Computed values

Al2CuNiLa [P4/nmm] was studied in DFT-PBEsol, where its formation energy from the elements equals -0.44 eV/atom. PtCoSe4 [P1] was studied in DFT-r2SCAN (remark: doubtful: it includes the strain energy of another functional's geometry), where its formation energy from the elements equals -0.37 eV/atom. Al6RhIrNb4 [P-3m1] was studied in MS-B86bl, where its formation energy from the elements equals -0.64 eV/atom. AlNi3Nb2 [P63/mmc] was studied in DFT (LDA) (remark: doubtful: it includes the strain energy of another functional's geometry), where its formation energy from the elements equals -0.37 eV/atom. ZnMg5GeO8 [Immm] was studied in DFT-r2SCAN, where its formation energy from the elements equals -2.57 eV/atom. Sn2GaInSrBa2 [P1] was studied in DFT-PBEsol, where its formation energy from the elements equals -0.62 eV/atom. CaLa2CBi [P4/mmm] was studied in DFT-HSE06, where its formation energy from the elements equals -0.58 eV/atom. Within DFT-r2SCAN, Nb2PtGa3 [P63/mmc] is found to have a formation energy from the elements of -0.57 eV/atom. Ru2MoTi3 [P4/mmm] was studied in BLYP (remark: doubtful: it includes the strain energy of another functional's geometry), where its formation energy from the elements equals -0.55 eV/atom. Within SevenNet-l3i5 (machine-learned potential), ZnPt3Sb2 [Cmcm] is found to have a formation energy from the elements of -0.42 eV/atom. Pb2SrTe2Se [C2] was studied in DFT-PBEsol, where its formation energy from the elements equals -0.87 eV/atom. LaPrRh6B4 [P6/mmm] was studied in DFT-PBEsol, where its formation energy from the elements equals -0.70 eV/atom. Within HSE06+D3(BJ), Sn3ZrTeS7 [Pm] (remark: doubtful: it includes the strain energy of another functional's geometry) is found to have a formation energy from the elements of -0.78 eV/atom. Ga5P2As2Sb [C2] was studied in DFT (LDA) (remark: doubtful: it includes the strain energy of another functional's geometry), where its formation energy from the elements equals -0.29 eV/atom. Within PET-MAD-S 1.6 (machine-learned potential), Mo4N3 [Imm2] is found to have a formation energy from the elements of -0.47 eV/atom. Within DFT-HSE06, BaKSb [P63/mmc] is found to have a formation energy from the elements of -0.93 eV/atom. Within r2SCAN+SOC, Zn2Ir3Y3Mg [Amm2] (remark: doubtful: it includes the strain energy of another functional's geometry) is found to have a formation energy from the elements of -0.71 eV/atom. Sr6AsPSb2 [Pmm2] was studied in PET-MAD-S 1.6+D3(BJ) (machine-learned potential), where its formation energy from the elements equals -1.31 eV/atom. Within DFT-PBEsol, Ga3SiCPN2 [Pm] is found to have a formation energy from the elements of -0.28 eV/atom. Within r2SCAN+rVV10, a freestanding sheet of Ge2S3Te (remark: doubtful: it includes the strain energy of another functional's geometry) is found to have a formation energy from the elements of -0.14 eV/atom. MoW5Ta4 [P4/mmm] was studied in BEEF-vdW (remark: doubtful: it includes the strain energy of another functional's geometry), where its formation energy from the elements equals -0.09 eV/atom. NiAgCu12Ge2 [Imm2] was studied in DFT-PBEsol, where its formation energy from the elements equals 0.00 eV/atom. Within DFT-r2SCAN, MnBiSe2Br [Pnma] (remark: not the ground state) is found to have a formation energy from the elements of -0.82 eV/atom. Within DFT-PBEsol, SnPdNi3Ag [R3m] is found to have a formation energy from the elements of -0.01 eV/atom. Sc4Ag2InAl [R-3m] was studied in PET-OMat-S (machine-learned potential), where its formation energy from the elements equals -0.37 eV/atom. AlIn6P7 [R3m] was studied in DFT-PBEsol, where its formation energy from the elements equals -0.25 eV/atom. As measured, Ag0.5Au0.5 (alloy, Fm-3m) has a formation enthalpy of -0.95 kcal/mol, or -0.0412 eV/atom (solid solution). AgAu [P-3m1] was studied in PBEsol+D3(BJ) (remark: doubtful: it includes the strain energy of another functional's geometry), where its formation energy from the elements equals 0.02 eV/atom. Ni15FeMn4 [P4/mmm] was studied in PET-OMat-S (machine-learned potential), where its formation energy from the elements equals -0.12 eV/atom. Within DFT-PBEsol, Sn4TeSe3 [Pm-3m] is found to have a formation energy from the elements of -0.38 eV/atom. BaIrGa2 [P63/mmc] was studied in DFT-HSE06 (remark: doubtful: it includes the strain energy of another functional's geometry), where its formation energy from the elements equals -0.57 eV/atom. Hf6CO2 [P-31m] was studied in DFT-HSE06, where its formation energy from the elements equals -1.38 eV/atom. Within r2SCAN+D3(BJ)-ATM, TiMoSi [Pnma] (remark: doubtful: it includes the strain energy of another functional's geometry) is found to have a formation energy from the elements of -0.67 eV/atom.